Within r2SCAN meta-GGA, a Ge vacancy near the interface of SiO2 on Si0.5Ge0.5(001) strained to Si (9.0 Å into the Si0.5Ge0.5 from interface 2, at a site bonded to 2 Ge + 2 Si) (remark: one site in one model; shallow levels aren't counted; a nearby site is lower; a lower state of another sort isn't counted) is found to have an energetically favoured charge state with EF at the top of the Si0.5Ge0.5 valence band of -1 e and an equilibrium charge state with EF at the conduction band edge of Si0.5Ge0.5 of -2 e.